First-principles data

* gaseous Si(SiH3)3, name: tris(silyl)silicon: binary-encounter-Bethe (BEB) theory on Hartree-Fock orbitals with an ωB97M-V threshold (remark: not checked against measurements) total electron-impact ionization cross section at 8 eV 0.0601 Å², total electron-impact ionization cross section at 10 eV 0.473 Å², total electron-impact ionization cross section at 12 eV 1.29 Å², total electron-impact ionization cross section at 15 eV 3.59 Å², total electron-impact ionization cross section at 20 eV 7.95 Å², total electron-impact ionization cross section at 30 eV 13.6 Å²
* Si(001)-(2×1):H, reaction BCl3(g) + H* → BCl2* + HCl(g) (exchange with a surface group; the two bonds swap partners) at a surface Ge atom next to Si, 2.36 nm² supercell: transition-state theory on ωB97M-V//r²SCAN+rVV10 with a CCSD(T) cluster correction (remark: not checked against measurements) log10 of the rate of crossing the barrier in s⁻¹ (from the gas at 1 Torr, per free site, 400 °C) -7.7, log10 of the rate of crossing the barrier in s⁻¹ (from the gas at 1 Torr, per free site, 600 °C) -5.3, log10 of the rate of crossing the barrier in s⁻¹ (from the gas at 1 Torr, per free site, 800 °C) -3.8, log10 of the rate of crossing the barrier in s⁻¹ (from the gas at 1 Torr, per free site, 1000 °C) -2.7, log10 of the rate constant of crossing the barrier in s⁻¹ (from the adsorbed state, 400 °C) 0.7, log10 of the rate constant of crossing the barrier in s⁻¹ (from the adsorbed state, 600 °C) 3.4
* the aqueous cleavage of the Ge-Ge bond of GeH(GeH3)(SiH3)-GeH3 (a cluster model of SiGe) by HF, 3 further explicit waters, etchant at 1 mol/L, direct path with no adduct: ωB97M-V/SMD//B3LYP-D4 (remark: this method missed its lab check) electronic energy of the reactant complex relative to the separated reactants -23.7 kJ/mol, electronic energy of the transition state relative to the separated reactants (Ge-F forms, Ge-Ge breaks and 4 H transfers) 122.6 kJ/mol, electronic energy of the product complex relative to the separated reactants -5.5 kJ/mol
* bcc Mo(211) with a single F adatom per supercell, surface cell area 146 Å²: r²SCAN + Boltzmann transport (remark: this method missed its lab check) diffuseness 1 - p of electron scattering (share of drift momentum lost, 0 if specular) 0.468, added resistivity times thickness per surface of a thick film (averaged over current directions) 5.37 μΩ cm nm, added resistivity times thickness per surface of a thick film (current along [1-1-1]) 4.54 μΩ cm nm, added resistivity times thickness per surface of a thick film (current along [01-1]) 6.20 μΩ cm nm, diffuse-scattering cross-section per defect 12.4 Å², rise in resistivity times thickness over the clean surface's, scaled to one defect per nm² 1.42 μΩ cm nm
* a-In–Ga–Zn–O with cation ratio In:Ga:Zn = 2:2:1, O atom (bonded to 1 In, 1 Ga and 1 Zn; 2.49 Å from the defect) at interstitial H (charge -1; as a hydroxyl; nearest metals Zn at 2.5 Å, Ga at 2.5 Å, In at 2.8 Å, Zn at 2.8 Å and In at 3.0 Å): HSE06 on r²SCAN geometries (remark: such values missed their lab check; a learned potential made the glass; metals trap two of the electrons, and in HSE06 such forms are almost never as stable as charge +1) quadrupole coupling C_Q of ¹⁷O 5.18 MHz
* Ru (0001), bare, reaction HfCp(NMe2)3 → Hf(C5H5)(NMe2)2* + NMe2* (HfCp(NMe2)3 = (cyclopentadienyl)tris(dimethylamido)hafnium) at a full inhibitor layer of N,N-dimethylaniline (bound by PhNMe2 → C8H10N* + ½ H2; 1.9 per nm²), A = 1.57 nm², P = 10 Pa: transition-state theory on optB88-vdW//r²SCAN+rVV10 (remark: not checked against measurements; from a constrained structure, not a true saddle; the inhibitors move aside, over an unknown barrier; with estimated vibrations) log10 of the rate constant of the reaction from the adsorbed state in s⁻¹ (250 °C) -21.1
* reaction tmeda* → CH3N(CH3)CH2CHN(CH3)CH3* + H* on Si-terminated CoSi2(111), tmeda: tetramethylethylenediamine: r²SCAN+rVV10//rev-vdW-DF2 (remark: not checked against measurements) reaction energy (each species adsorbed separately) -0.22 eV
* second intermediate in the aqueous cleavage of the Ge-F bond of Ge(OH)3-F by water, 3 further explicit waters, in pure water, associative path; at this point: adduct: ωB97M-V/SMD//B3LYP-D4 Ge-F Wiberg bond order (bond to the leaving group) 0.47, intrinsic atomic orbital charge on the central Ge 1.77 e, intrinsic atomic orbital charge on the leaving F -0.66 e
* Cu (100), bare, reaction SiMe3(NMe2) → C5H14NSi* + H* (by C-H scission; SiMe3(NMe2) = (dimethylamino)trimethylsilane), A = 1.01 nm², P = 10 Pa: transition-state theory on optB88-vdW//r²SCAN+rVV10 (remark: r2SCAN+rVV10 missed its lab check on sticking probabilities; assumes that the H is carried off) log10 of the net rate per site in s⁻¹, ignoring competing reactions (150 °C) -5.6, log10 of the net rate per site in s⁻¹, ignoring competing reactions (250 °C) -4.8, log10 of the net rate per site in s⁻¹, ignoring competing reactions (350 °C) -4.3, log10 of the net rate per site in s⁻¹, ignoring competing reactions (450 °C) -3.9
* gas-phase dissociative ionization e⁻ + Zn(OH)(hfac) → Zn(OH) + hfac⁺ (rearranged) + 2 e⁻, hfac: hexafluoroacetylacetonato: r²SCAN-D4//ωB97X-D3(BJ) (remark: not checked against measurements) thermochemical threshold energy at 0 K 14.27 eV
* silanol-terminated SiO$_2$ (α-cristobalite, (101) face) with 4.9 single ≡Si–OH sites per nm², C atom (in a molecule with no bond to the surface; bonded to 3 H and C) of intact adsorbed BuOH, θ = 0.61 nm⁻²: r²SCAN ΔSCF on r²SCAN+rVV10 geometries (remark: its lab check passed, but had no case like this) core-level C 1s binding energy (from the vacuum level of the adsorbate-free surface, calibrated to one measured line) 290.28 eV
* SiBr$_4$ surface species on an WSi$_2$(112) slab (tetragonal, Si-terminated): optB88-vdW//rev-vdW-DF2 (remark: the same calculation in rev-vdW-DF2 missed its lab check on binding energies) harmonic free energy of adsorption at 10 Pa (200 °C) 0.63 eV, harmonic free energy of adsorption at 10 Pa (300 °C) 0.88 eV, harmonic free energy of adsorption at 10 Pa (400 °C) 1.13 eV
* zinc blende AlN doped with 25% Cr on the cation sites, σ = 0, single SQS configuration, Al$_{36}$Cr$_{12}$N$_{48}$: PBEsol (remark: not checked against measurements; an electronic state is unsure) lattice constant a 4.387 Å
* gas-phase dissociative electron attachment e⁻ + iPr-amd → (CH3)2CHNC(CH3)NC(CH3)2 + H⁻, parent molecule: the neutral radical of the N,N'-diisopropylacetamidinato ligand: B2GP-PLYP-D3(BJ)//ωB97X-D3(BJ) (remark: not checked against measurements) thermochemical threshold energy at 0 K 0.64 eV
* cyclo[CCH(O)CH$_2$CH$_2$CHCHCH$_2$CH$_2$](ads) + O(ads) → cyclo[CCH(O)CH$_2$CH$_2$CCHCH$_2$CH$_2$](ads) + OH(ads) on Ir(111): harmonic transition-state theory on RPBE//rev-vdW-DF2 log10 of the forward rate constant in s⁻¹ (200 °C, per site at unit coverages) -0.6, log10 of the forward rate constant in s⁻¹ (300 °C, per site at unit coverages) 1.9, log10 of the forward rate constant in s⁻¹ (400 °C, per site at unit coverages) 3.6, log10 of the backward rate constant in s⁻¹ (300 °C, per site at unit coverages) -1.0
* a-InGaZnO$_4$, Zn atom (neighbours O at 1.98, 1.99, 1.99 and 2.05 Å; nearest metal Zn at 3.00 Å; 2.2 Å from the defect) at an O vacancy (charge +2; the missing O was bonded to 1 In, 1 Ga and 2 Zn; nearest metals Ga at 2.0 Å, Zn at 2.1 Å, Zn at 2.2 Å, In at 2.4 Å and Ga at 3.5 Å): r²SCAN (remark: not checked against measurements; a learned potential made the glass; without the cell's charged background, about 0.2 eV higher per unit of positive charge; with the core hole its sign may differ) initial-state Zn 1s binding-energy shift (relative to its element's mean in the defect-free film) 0.86 eV, initial-state Zn 1s binding-energy shift (relative to the same atom without the defect) 0.72 eV
* wurtzite ZnO [P63mc], Li on Zn's site next to interstitial H, charge 0, C3v symmetry, local vibrational mode: the 2nd highest of 5, a bend or wag of H across its bond to O, 2-fold degenerate: RPBE at r²SCAN's lattice harmonic wavenumber 690 cm-1
* wurtzite AlN [P63mc], As on Al's site, charge +1, spin 1/2, about Cs symmetry, nucleus: Al with 4 N at 1.87 to 1.91 Å, 1.91 Å from the atom with the most spin: PBEsol on HSE06 geometries (remark: this charge is never the stable one; the isotropic part lacks core polarization) isotropic ²⁷Al hyperfine coupling a -6.05 MHz, axial ²⁷Al hyperfine coupling b (A∥ = a + 2b) 0.72 MHz
* Ru(0001)/bcc Ta(110) CSL heterointerface containing P, 0.76 nm² of interface per solute atom, supercell with 6:5 surface cells, rotation angle 19.5°, in-plane strains in Ta of 0.2% and -1.8%: r²SCAN (remark: not checked against measurements; an idealized interface, with no sites tried inside the Ta) segregation energy from a substitutional site in bulk Ru (negative if bound) (most stable site) -1.22 eV
* monoclinic ZrO$_2$($\bar{1}$11), hydroxylated (4.5 bridging OH per nm²), tricarbonyl(trimethylenemethane)ruthenium adsorbed on a full inhibitor layer of butylphosphonic acid (bound by BuPO3H2 + OH* → PC4H10O3* + H2O; 4.5 per nm²), surface cell area 1.33 nm²: transition-state theory on HSE06-D3(BJ)//r²SCAN+rVV10 (remark: not checked against measurements; the reference layer relaxed to a lower form; with estimated vibrations) Arrhenius activation energy of molecular desorption (250 °C) 0.48 eV, log10 of the rate constant of molecular desorption in s⁻¹ (150 °C) 11.8, log10 of the rate constant of molecular desorption in s⁻¹ (250 °C) 12.9
* an isolated pair of neutral C and Ti atoms, lowest electronic state found, head-on collision, by centre-of-mass energy: scalar-relativistic PBE0 (remark: not checked against measurements) distance of closest approach (at 1000 eV) 0.3261 Å, distance of closest approach (at 3000 eV) 0.1984 Å
* unimolecular decomposition of the isolated, weakly bound CHF$_3$⁻ complex to CF$_3$⁻ and atomic H: ωB97M-V//ωB97X-D3(BJ) (remark: not checked against measurements; the ion is at best metastable) dissociation energy at 0 K 1.74 eV
* gas-phase reaction W(C6H6)2 → W(cyclo[CCHCHCHCHCH])(C6H6) + H: ωB97M-V//PBE0-D3(BJ) in PySCF (remark: not checked against measurements) reaction enthalpy at 298 K 400.8 kJ/mol
* NiAs-type PtBi: r²SCAN + Boltzmann transport (remark: this method missed its lab check) electron mean free path at 295 K, as ρλ over the phonon-limited resistivity (along a) 8.83 nm, electron mean free path at 295 K, as ρλ over the phonon-limited resistivity (along c) 8.28 nm, current-weighted electron mean free path at 295 K (along a) 9.20 nm, current-weighted electron mean free path at 295 K (along c) 9.38 nm
* Ir_5 cluster on TiN(111) with O at 100% of the next-layer N sites, non-reacted adsorption configuration: r²SCAN+rVV10 (remark: this method missed its lab check; rests on an intact structure that is metastable against reacting with the surface; an idealized termination) energy of the heaped or upright form less the flat-lying form -1.41 eV
* wurtzite AlN with In on 16.7% of the cation sites, (0001) film at -2% biaxial strain, one quasi-random Al40In8N48 cell: HSE06 on r²SCAN+rVV10 geometries (remark: this method missed its lab check) theoretical band gap (counting any defect levels) 4.28 eV
* TiAl$_3$ intermetallic [I4/mmm, No. 139], Pd substituting for Al, energetically preferred inequivalent site, rich-limit μ set by the bulk elements or by vacancies forming spontaneously, secondary compounds excluded: r²SCAN (remark: not checked against measurements) solution energy (Ti-rich, Pd from bulk Pd) -0.70 eV, solution energy (Al-rich, Pd from bulk Pd) -0.12 eV
* a-Al$_2$O$_3$/a-In$_3$GaZn$_2$O$_8$ stack, O atom (bonded to 1 H at 1.00 Å and 2 Al at 1.80 to 1.83 Å; bonded to the added H; 2.0 Å into the amorphous Al2O3 from the interface) at an O vacancy with added 2 H (charge +4; 0.3 Å into the amorphous In3GaZn2O8 from the interface) in a stack: PBEsol ΔSCF on HSE06 geometries (remark: atoms' shifts narrowly missed their lab check; one small model of the interface; includes a wider rearrangement of the stack; the passivant doesn't stay bonded at the defect; a lower structure may be missing; includes this model's interface dipole) core-level O 1s binding-energy shift (relative to the mean line inside the amorphous In3GaZn2O8 without the defect) 3.08 eV, initial-state part of the O 1s shift (relative to the mean line inside the amorphous In3GaZn2O8 without the defect) 1.31 eV, final-state (screening) part of the O 1s shift (relative to the mean line inside the amorphous In3GaZn2O8 without the defect) 1.77 eV
* MoO$_2$ClF···Al(CH$_3$)$_2$F product complex formed by gas-phase ligand exchange between MoO$_2$F$_2$ and Al(CH$_3$)$_2$Cl, S = 0: ωB97M-V//ωB97X-D3(BJ) (remark: not checked against measurements) enthalpy at 298 K relative to the separated reactants -112.1 kJ/mol
* fcc Ir(111) / 1 atomic plane of hcp Ru(0001) / fcc Ir(111) junction, listed from the bottom up, strained by up to 0.4%, close-packed rows parallel, the two leads twinned: RPBE (remark: the same calculation in r2SCAN missed its lab check; an idealized interface) work of adhesion (between the Ru and the upper Ir) 4.82 J/m²
* nickel silicide Ni$_2$Si [Pnma, No. 62], oxygen trapped by the nickel vacancy, lowest-energy Ni site, O coordinated by 2 Si and 2 Ni, vacancy formation energy included, O from H$_2$O releasing H$_2$, Ni referenced to the pure element: RPBE on rescaled r²SCAN geometries (remark: not checked against measurements) solution energy (without zero-point energy) 2.90 eV, solution energy (with zero-point energy from r2SCAN) 2.68 eV
* gas-phase ion-pair formation e⁻ + AlH3(SMe2) → AlH2(SMe2)⁺ + H⁻ + e⁻: CCSD(T)//ωB97X-D3(BJ) (remark: not checked against measurements) thermochemical threshold energy at 0 K 8.45 eV